Simulation summary

## CrRuP (space group Pnma), pressurized to 5 GPa
HSE06 results
strong optical absorption onset E_onset at 10 μm⁻¹: 1.226 eV
reflectivity at 589 nm: 54.41 %
RI at 589 nm: 4.985
optical extinction coefficient at a wavelength of 589 nm: 2.813
RI at 193 nm: 1.940
optical extinction coefficient at a wavelength of 193 nm: 2.001

## SrBi₂TiO₆ (space group R3)
HSE06 results
remark: doubtful: the result may have an error that comes from the set-up or the analysis
strong optical absorption onset E_onset at 10 μm⁻¹: 4.155 eV
reflectivity at 589 nm: 16.68 %
RI at 589 nm: 2.381
RI at 193 nm: 2.486
optical extinction coefficient at a wavelength of 193 nm: 1.485

## C5H3ClN2O2 (space group P1), at 4 GPa
HSE06+D3 results
strong optical absorption onset E_onset at 10 μm⁻¹: 3.621 eV
reflectivity at 589 nm: 10.95 %
RI at 589 nm: 1.989
optical extinction coefficient at a wavelength of 589 nm: 0.000
RI at 193 nm: 1.900
optical extinction coefficient at a wavelength of 193 nm: 0.567

## scheelite-type SrZnF₄, under biaxial strain of +1% in the (100) plane
PBEsol results
strong optical absorption onset E_onset at 10 μm⁻¹: 6.159 eV
reflectivity at 589 nm: 4.567 %
RI at 589 nm: 1.544
optical extinction coefficient at a wavelength of 589 nm: 0.000
RI at 193 nm: 1.731
optical extinction coefficient at a wavelength of 193 nm: 0.179
lab value: unstrained SrZnF4 (I41/a): refractive index = 1.455 (at 589 nm)

## Ag₄CdHgBr₈ (space group Amm2)
MN15-L results
strong optical absorption onset E_onset at 10 μm⁻¹: 3.472 eV
reflectivity at 589 nm: 13.13 %
RI at 589 nm: 2.123
optical extinction coefficient at a wavelength of 589 nm: 0.151
RI at 193 nm: 2.214
optical extinction coefficient at a wavelength of 193 nm: 0.752

## SbNO2F6 (space group Cmmm), at 8 GPa
HSE06+D3 results
strong optical absorption onset E_onset at 10 μm⁻¹: 6.901 eV
reflectivity at 589 nm: 4.404 %
RI at 589 nm: 1.531
optical extinction coefficient at a wavelength of 589 nm: 0.000
RI at 193 nm: 1.804
optical extinction coefficient at a wavelength of 193 nm: 0.017

## SrSbAsO₆ (space group P312)
HSE06 results
strong optical absorption onset E_onset at 10 μm⁻¹: 5.902 eV
reflectivity at 589 nm: 7.962 %
RI at 589 nm: 1.786
optical extinction coefficient at a wavelength of 589 nm: 0.000
RI at 193 nm: 2.150
optical extinction coefficient at a wavelength of 193 nm: 0.307

## Rb2NaCoH6 (space group P-3m1)
DD-r2SCANH results
strong optical absorption onset E_onset at 10 μm⁻¹: 8.313 eV
reflectivity at 589 nm: 4.449 %
RI at 589 nm: 1.535
optical extinction coefficient at a wavelength of 589 nm: 0.000
RI at 193 nm: 1.741
optical extinction coefficient at a wavelength of 193 nm: 0.000